We ran ωB97M-V/SMD//B3LYP-D4 on the aqueous Ge(OH)₃-OGe(OH)₃ + HF₂⁻ reaction (Ge–O cleavage, GeO₂ cluster model) (4 further explicit waters, etchant at 1 mol/L, associative path) (remark: this method missed its lab check) and found that its Gibbs free energy barrier at 25 °C (largest rise from the reactants or any preceding minimum) is 23.1 kJ/mol, its log10 of the reaction rate per bond in 1/s from the Eyring equation at 25 °C with 1 M etchant is 8.7 and its common logarithm of the per-bond second-order rate constant k2 in L mol⁻¹ s⁻¹ (Eyring theory, 25 °C, infinite dilution) is 8.7.
We ran DLPNO-CCSD(T)/CBS//B3LYP-D4 plus ωB97M-V/SMD solvation on the reaction of OH⁻(aq) with the low-k SiOCH model cluster Si(OH)₃-CH₃ that cleaves the Si–C bond (no further explicit waters, etchant at 1 mol/L, associative path) (remark: this method missed its lab check; B3LYP-D4 and ωB97M-V disagree, so the saddle may be misplaced; with so few waters the barrier may be far off) and found that its Gibbs free energy barrier at 25 °C (largest rise from the reactants or any preceding minimum) is 114.2 kJ/mol and its log10 of the reaction rate per bond in 1/s from the Eyring equation at 25 °C with 1 M etchant is -7.2.
When the aqueous SiH₂(GeH₃)-OH + HF₂⁻ reaction (Si–O cleavage, SiGe cluster model) (3 further explicit waters, etchant at 1 mol/L, associative path) is calculated with LC-ωPBE-D3(BJ)/SMD//B3LYP-D4 (remark: this method missed its lab check; rough, as its top isn't a saddle), the Gibbs free energy barrier at 25 °C (largest rise from the reactants or any preceding minimum) is 51.5 kJ/mol and the log10 of the reaction rate per bond in 1/s from the Eyring equation at 25 °C with 1 M etchant is 3.8.
We ran ωB97M-V/SMD//B3LYP-D4 on neutral Zr–O bond hydrolysis in ZrF₃–OZr(OH)₃ (ZrO₂ cluster model) in water (3 further explicit waters, in pure water, hydrolysis) (remark: this method missed its lab check; the metal has fewer neighbors than in many solids, so may react far more easily than its film; the metal may hold too few waters; ωB97M-V's barriers on metals are below measured ones; forms with a further bridge, which can be much lower, were left out) and found that its Gibbs free energy barrier at 25 °C (largest rise from the reactants or any preceding minimum) is 50.5 kJ/mol and its lg(k/s⁻¹) per bond from Eyring theory in pure H2O at 25 °C is 3.9.
We ran ωB97M-V/C-PCM//B3LYP-D4 on the aqueous cleavage of the Si-H bond of SiH(NH2)2-H (a cluster model of hydrogen-rich nitride or polysilazane) by F⁻ (3 further explicit waters, etchant at 1 mol/L, an alternative to the lowest path found, associative path) (remark: this method missed its lab check) and found that its Gibbs free energy barrier at 25 °C (largest rise from the reactants or any preceding minimum) is 95.1 kJ/mol.
We ran PBE0-D3(BJ)/SMD//B3LYP-D4 on the aqueous GeH₂(OH)-SiH₃ + NH₂O⁻ reaction (Ge–Si cleavage, SiGe cluster model) (3 further explicit waters, etchant at 1 mol/L, an alternative to the lowest path found, direct path with no adduct) (remark: this method missed its lab check; rough, as a constrained structure stands in for a saddle; ωB97M-V's barriers for Ge and SiGe are far above those from measured etch rates) and found that its Gibbs free energy barrier at 25 °C (largest rise from the reactants or any preceding minimum) is 93.7 kJ/mol.
When aqueous-phase Si–N bond breaking by H₃PO₄ in silicon nitride modeled by the SiF₃-NHSiF₃ cluster (3 further explicit waters, etchant at 1 mol/L, an alternative to the lowest path found, associative path) is calculated with LC-ωPBE-D3(BJ)/SMD//B3LYP-D4 (remark: this method missed its lab check; ωB97M-V's Si-N barriers are far below those from measured etch rates), the Gibbs free energy barrier at 25 °C (largest rise from the reactants or any preceding minimum) is 45.8 kJ/mol.
When Ge-Si bond breaking by acid hydrolysis (H₃O⁺, aqueous) in the Ge(OH)₃-SiH₃ cluster model of SiGe (3 further explicit waters, etchant at 1 mol/L, dissociative path) is calculated with ωB97M-V/SMD//B3LYP-D4 (remark: this method missed its lab check; probably too high, as the hydronium must stay beside the bond; ωB97M-V's barriers for Ge and SiGe are far above those from measured etch rates), the Gibbs free energy barrier at 25 °C (largest rise from the reactants or any preceding minimum) is 231.9 kJ/mol, the log10 of the reaction rate per bond in 1/s from the Eyring equation at 25 °C with 1 M etchant is -27.8 and the common logarithm of the per-bond second-order rate constant k2 in L mol⁻¹ s⁻¹ (Eyring theory, 25 °C, infinite dilution) is -27.8.